Simulation summary

Q: What does DFT (r2SCAN) give for OsSi4As4 (space group P1) (on the lattice of OsSi4P4) (remark: without LO-TO splitting)?
A: The highest zone-center phonon frequency is 519 cm⁻¹.

Q: What does DFT (LDA) give for BiBr₃ (bismuth bromide) (space group C2/m, no. 12) (remark: without LO-TO splitting)?
A: The highest zone-center phonon frequency is 182 cm⁻¹.

Q: What does B1WC give for InGaAlVAs₄ (space group Pm, no. 6)?
A: The largest spin moment on one atom is 1.971 μB.

Q: What does DFT (r2SCAN) give for MgZn₅O₆ (space group P31m, no. 157)?
A: The calculated band gap is 1.66 eV.

Task: estimate the DFT (r2SCAN) result for SrY2O4 (space group Fd-3m).
Answer: hole mass (harmonic mean over directions) 1.536 m_e and highest zone-centre vibration of the computed cell 563.1 cm⁻¹

Q: What does vdW-DF2 give for CaS₃ (calcium trisulfide) (space group Aea2, no. 41) (-2.25% biaxial strain parallel to (001), zero out-of-plane strain)?
A: The energy relative to the unstrained cell is 7.399 meV/atom and the mean in-plane stress, positive in tension is -2.334 GPa.

Task: estimate the PET-OMat-S (machine-learned potential) result for Ca₂Pt₃Au (space group R-3m, no. 166).
Answer: volume 19.7 Å³ per atom

Task: estimate the DFT-PBEsol result for LiTiPtIn (space group F-43m) (remark: without LO-TO splitting).
Answer: highest zone-center phonon frequency 394 cm⁻¹

Task: estimate the rigid-ion Morse (force field) result for Cu2O (space group Pn-3m) (+4.5% shear strain between [110] and [001]).
Answer: energy relative to the unstrained cell 1.640 meV/atom and shear stress 0.916 GPa

Q: What does DFT (r2SCAN) give for Ga2O3 (space group R3m) (-0.5% biaxial strain in the (0001) plane)?
A: The strain normal to the (0001) plane is 0.309 %.

Task: estimate the DFT (r2SCAN) result for ordered Sc₂P₀.₅As₀.₅Bi (space group P2/m, no. 10).
Answer: density of states within about 0.2 eV of the Fermi level 0.220 states/eV per atom

Q: What does hybrid DFT (HSE06) give for L12 Fe₃Pt ((111) plane strained biaxially by +3%)?
A: The net magnetic moment is 2.43 μB per atom.
Experiment gives unstrained Fe3Pt (Cu3Au type, Pm-3m) a saturation moment per atom of 2.24 μB (0 K, ordered state).